Experiment gives FeRh (Pm-3m) an ordered moment of 3.2 μB (CsCl type, for Fe, ferromagnetic phase, above transition, neutron diffraction).
Q: What does DFT-PBE give for B2 FeRh (Pm-3m)?
A: The stiffness matrix element C12 is 163.6 GPa, the stiffness matrix element C44 is 109.5 GPa and the maximum site-projected spin moment is 3.248 μB.